Computed values

## Cr3MoNb2 (#166)
PET-OMat-S (machine-learned potential) results
volume per atom: 15 Å³/atom